First-principles data

At the r²SCAN+rVV10 level, Ba2AgTe4 (P-4m2, no. 115) shows a Te 5p orbital occupancy per atom of 4.8 and a band center ε_5p − EF of occupied Te states of -2.01 eV.
According to r2SCAN meta-GGA, Ca2RhAuN (P4/mmm, no. 123) has a Rh 4d orbital occupancy per atom of 8.1, a band center ε_4d − EF of occupied Rh states of -2.72 eV, an Au 5d orbital occupancy per atom of 9.9, a band center ε_5d − EF of occupied Au states of -4.53 eV, a N 2p orbital occupancy per atom of 4.3 and a band center ε_2p − EF of occupied N states of -4.52 eV.
According to r2SCAN meta-GGA, KAlCr2O8 (P-3m1) has an O 2p orbital occupancy per atom of 4.8 and a centroid of the occupied O 2p PDOS (E_VBM = 0) of -2.48 eV.
At the r2SCAN meta-GGA level, Mg8Au3Bi2 (Cmmm, no. 65) shows an Au 5d orbital occupancy per atom of 9.8, a band center ε_5d − EF of occupied Au states of -5.20 eV, a Bi 6s orbital occupancy per atom of 1.9, a band center ε_6s − EF of occupied Bi states of -11.28 eV, a Bi 6p orbital occupancy per atom of 4.9 and a band center ε_6p − EF of occupied Bi states of -2.66 eV.
At the r2SCAN meta-GGA level, TiP-type HfP shows a Hf 5d orbital occupancy per atom of 3.1, a P 3p orbital occupancy per atom of 3.8 and a band center ε_3p − EF of occupied P states of -4.27 eV.
According to r2SCAN meta-GGA, Sc2Zn3Al3 (Amm2, no. 38) has a Sc 3d orbital occupancy per atom of 2.3, a band center ε_3d − EF of occupied Sc states of -1.78 eV, a Zn 3d orbital occupancy per atom of 9.9, a band center ε_3d − EF of occupied Zn states of -7.50 eV, an Al 3p orbital occupancy per atom of 2.6 and a band center ε_3p − EF of occupied Al states of -3.44 eV.
According to r2SCAN meta-GGA, La4Pt9Al24 (P-1) has a La 5d orbital occupancy per atom of 2.6, a band center ε_5d − EF of occupied La states of -2.53 eV, a La 4f orbital occupancy per atom of 0.2, a band center ε_4f − EF of occupied La states of -2.02 eV, a Pt 5d orbital occupancy per atom of 9.0 and a band center ε_5d − EF of occupied Pt states of -4.39 eV.
According to r²SCAN+rVV10, La4GaTeSe2 (P2/m, no. 10) has a La 5d orbital occupancy per atom of 2.1, a band center ε_5d − EF of occupied La states of -2.63 eV, a La 4f orbital occupancy per atom of 0.2, a band center ε_4f − EF of occupied La states of -2.11 eV, a Ga 4s orbital occupancy per atom of 1.2 and a band center ε_4s − EF of occupied Ga states of -5.54 eV.
At the r2SCAN meta-GGA level, Ba6RhAg2Au (P2_1/c, no. 14) shows a Ba 5p orbital occupancy per atom of 6.0, a band center ε_5p − EF of occupied Ba states of -14.26 eV, a Rh 4d orbital occupancy per atom of 9.1, a band center ε_4d − EF of occupied Rh states of -1.88 eV, an Ag 4d orbital occupancy per atom of 9.9 and a band center ε_4d − EF of occupied Ag states of -4.78 eV.
According to r²SCAN+rVV10, Cs2(C6HO4Cl2)2(C6H2O4Cl2)·6H2O (P-1, no. 2) has a Cs 5p orbital occupancy per atom of 6.0, a centroid of the occupied Cs 5p PDOS (E_VBM = 0) of -6.67 eV, a H 1s orbital occupancy per atom of 0.4, a centroid of the occupied H 1s PDOS (E_VBM = 0) of -8.01 eV, a C 2p orbital occupancy per atom of 2.2 and a centroid of the occupied C 2p PDOS (E_VBM = 0) of -6.00 eV.
According to r2SCAN meta-GGA, Sc3Zr3MnAs2 (P-62m, no. 189) has a Sc 3d orbital occupancy per atom of 1.9, a band center ε_3d − EF of occupied Sc states of -1.46 eV, a Zr 4d orbital occupancy per atom of 3.2, a band center ε_4d − EF of occupied Zr states of -1.65 eV, a Mn 3d orbital occupancy per atom of 5.7 and a band center ε_3d − EF of occupied Mn states of -2.48 eV.
At the r2SCAN meta-GGA level, Ti6CuBi2 (P-62m, no. 189) shows a Bi 6p orbital occupancy per atom of 3.8 and a band center ε_6p − EF of occupied Bi states of -3.69 eV.
At the r2SCAN meta-GGA level, Mg6Au5Ge (Cmmm, no. 65) shows an Au 5d orbital occupancy per atom of 9.8, a band center ε_5d − EF of occupied Au states of -5.10 eV, a Ge 4s orbital occupancy per atom of 1.8, a band center ε_4s − EF of occupied Ge states of -8.53 eV, a Ge 4p orbital occupancy per atom of 3.9 and a band center ε_4p − EF of occupied Ge states of -3.06 eV.
According to r2SCAN meta-GGA, Ta4GeB3 (P63/mmc) has a B 2p orbital occupancy per atom of 2.5 and a band center ε_2p − EF of occupied B states of -3.35 eV.
According to r2SCAN meta-GGA, Sc4NTe3 (Cmmm, no. 65) has a Te 5p orbital occupancy per atom of 4.6 and a band center ε_5p − EF of occupied Te states of -3.89 eV.
At the r2SCAN meta-GGA level, Pd2Cu3Ga8 (Cmmm, no. 65) shows a Ga 4p orbital occupancy per atom of 2.1 and a band center ε_4p − EF of occupied Ga states of -3.93 eV.
According to r²SCAN+rVV10, Sr6Sb2AsP (P2_1/c, no. 14) has an As 4p orbital occupancy per atom of 5.0, a centroid of the occupied As 4p PDOS (E_VBM = 0) of -0.86 eV, a P 3p orbital occupancy per atom of 5.0 and a centroid of the occupied P 3p PDOS (E_VBM = 0) of -0.98 eV.
At the r²SCAN+rVV10 level, Y6PTe3S2 (C2/m, no. 12) shows an Y 4d orbital occupancy per atom of 2.2, a P 3p orbital occupancy per atom of 3.9, a band center ε_3p − EF of occupied P states of -3.63 eV, a Te 5s orbital occupancy per atom of 1.6, a band center ε_5s − EF of occupied Te states of -12.42 eV and a Te 5p orbital occupancy per atom of 4.6.
At the r²SCAN+U level, hexagonal perovskite Ba3NiIr2O9 shows an O 2p orbital occupancy per atom of 5.0 and a band center ε_2p − EF of occupied O states of -3.69 eV.
At the r2SCAN meta-GGA level, Nb4GaC2Sb (P-6m2, no. 187) shows a C 2p orbital occupancy per atom of 3.2, a band center ε_2p − EF of occupied C states of -4.68 eV, a Sb 5s orbital occupancy per atom of 1.5, a band center ε_5s − EF of occupied Sb states of -10.36 eV, a Sb 5p orbital occupancy per atom of 3.4 and a band center ε_5p − EF of occupied Sb states of -4.17 eV.
According to r²SCAN+rVV10, Rb3La2NpTe6 (C2/m, no. 12) has a Rb 4p orbital occupancy per atom of 6.0, a centroid of the occupied Rb 4p PDOS (E_VBM = 0) of -11.38 eV, a La 5d orbital occupancy per atom of 1.8, a La 4f orbital occupancy per atom of 0.2, a centroid of the occupied La 4f PDOS (E_VBM = 0) of -1.34 eV and a Np 6d orbital occupancy per atom of 1.9.
According to r2SCAN meta-GGA, Pu2Ir3Zn (R-3m) has a Zn 3d orbital occupancy per atom of 9.9 and a band center ε_3d − EF of occupied Zn states of -7.33 eV.
At the r2SCAN meta-GGA level, WNiRh2 (Pmmn, no. 59) shows a W 5d orbital occupancy per atom of 4.8, a band center ε_5d − EF of occupied W states of -3.43 eV, a Ni 3d orbital occupancy per atom of 8.8, a band center ε_3d − EF of occupied Ni states of -2.02 eV, a Rh 4d orbital occupancy per atom of 8.2 and a band center ε_4d − EF of occupied Rh states of -3.35 eV.
According to r2SCAN meta-GGA, Na2CeO3 (C2/m, no. 12) has a Ce 5d orbital occupancy per atom of 1.5, a centroid of the occupied Ce 5d PDOS (E_VBM = 0) of -1.92 eV, a Ce 4f orbital occupancy per atom of 0.9, a centroid of the occupied Ce 4f PDOS (E_VBM = 0) of -0.67 eV, an O 2p orbital occupancy per atom of 4.9 and a centroid of the occupied O 2p PDOS (E_VBM = 0) of -1.12 eV.